Calculations on GeC6As2H18Cl4 (P21/c) with r²SCAN+rVV10 yield a bulk modulus B0 of 12 GPa.
With r2SCAN, we obtain for CaCdO2 (R-3m) a volume per atom of 13.3 Å^3/atom.
Calculations on the AgGa5Se8 (001) surface (P-42m) with r²SCAN+rVV10 yield a semilocal EA of 4.28 eV and an ionization potential (semilocal DFT) of 5.19 eV.
Calculations on CoGa2Se4 (P-3m1) with r²SCAN+rVV10 yield a formation energy from the elements of -0.56 eV per atom.
Calculations on Ba(C2H2O4)(C2O4)·2H2O (C2/c) with PBE0 yield a volume per atom of 10.8 Å^3/atom.
With r2SCAN, we obtain for the ScPtZn2 (011) surface (Pmmn) a γ_surf of 1.40 J m⁻².
With r2SCAN, we obtain for Fe5Al4Si (P4/mmm) a theoretical electronic band gap of 0.00 eV.
With r²SCAN+rVV10, we obtain for Sm10Te19 (P42/n) (remark: 4f moments left out) a net spin moment of 0.00 μB per atom.